Computed values

## Fe2Pt intermetallic, thin (001)-oriented layer, ≈11 Å thick, Fe → Cu substitution at the outermost Fe sites
LDA results
net moment: 1.5 μB/atom